Simulation summary

tetragonal AlGa4Ni6Tl [I4/mmm]; PBEsol; bulk modulus B: 162 GPa
monoclinic Cd4Hg2SSe4Te [Cm]; PBEsol; bulk modulus B: 50 GPa